DFT results

formula	system	theory	harmonic vibrational frequency shift on substituting ³⁰Si for the defect's ²⁸Si [cm⁻¹]
diamond-cubic Ge	silicon-phosphorus pair (Si_{Ge}–P_{Ge}), at the measured lattice, charge +1, C3v symmetry, local vibrational mode: the 2nd highest of 3, 2-fold degenerate	r2SCAN	-9.4